Formula  System  Theory  Remark  Result
W_5 cluster on β-Si3N4(10-10) with 4.5 NH2 and 4.5 NH groups per nm²  lowest-lying isomer found, unreacted with the support  PBEsol  the same calculation in r2SCAN+rVV10 missed its lab check; rests on an intact structure that is metastable against reacting with the surface  formation energy per metal atom (reference: bulk metal) 3.40 eV; average energy per atom needed to remove all atoms of the cluster from the surface to vacuum as free atoms 5.75 eV; energy required to break up into separate 3- and 2-atom clusters on the surface 6.73 eV
amorphous Ga-Zn mixed oxide with a molar Ga-to-Zn ratio of 5:1  Ga atom (bonded to 4 O; 2.66 Å from the defect) at interstitial H (charge -1; as a hydroxyl; nearest metals Ga at 2.3 Å, Zn at 2.4 Å, Ga at 2.5 Å, Ga at 2.6 Å and Ga at 2.7 Å)  LAK on r2SCAN geometries  such values missed their lab check; a learned potential made the glass; metals trap two of the electrons, and in HSE06 such forms are almost never as stable as charge +1; includes a lasting rearrangement of the glass; the sign means little, as η is near 1  C_Q (e²qQ/h) of ⁷¹Ga 9.2 MHz